[HISS] an In dangling bond (backed by two As and one O) near the interface of Al2O3 on In-terminated InAs(001), 0.5 Å into the InAs from interface 2, the lower cation-terminated (001) face of InAs against Al2O3 (remark: one site in one model; a nearby site is lower; a lower state of another sort isn't counted; a charge may be bound only by the small cell; the same calculation in HSE06 failed its lab check on Si and SiC): U_eff (q = 0) = 0.34 eV